DFT results

InGaO3 (space group R3c) was studied in HSE06, where its calculated VBM–CBM gap equals 3.41 eV. Experiment gives InGaO3 (β-Ga2O3 type, C2/m) a band gap of 3.3 eV (approximate).
Within r2SCAN, NbW3 (space group R-3m) is found to have a calculated VBM–CBM gap of 0.00 eV.
Within HSE06, AlNOF4 (space group Cmcm) is found to have a calculated VBM–CBM gap of 4.51 eV.
Within HSE06, ordered Mg0.5Hg0.5SiP2 (space group I-4) is found to have a calculated VBM–CBM gap of 2.20 eV.